Calculated properties

Task: estimate the hybrid DFT (HSE06) result for an O interstitial near the Al₂O₃/Al₀.₂₅Ga₀.₇₅N(0001) interface (5.9 Å into the Al0.25Ga0.75N from interface 1, the Ga face, (0001), of Al0.25Ga0.75N against Al2O3, bonded to 1 Al + 3 Ga at charge +2, bonded to 1 Al + 2 Ga at charge -2) (remark: one site in one model; the defect moves or rebonds away from this site).
Answer: integrated spin density in charge state +2 2 μ_B, shortest bond distance from the O atom, to a neighbouring Al, charge state +2 1.898 Å, Q(O) from IAO analysis, charge state +2 -0.74 e and maximum Hirshfeld spin moment on a single atom (N), charge state +2 0.79 μ_B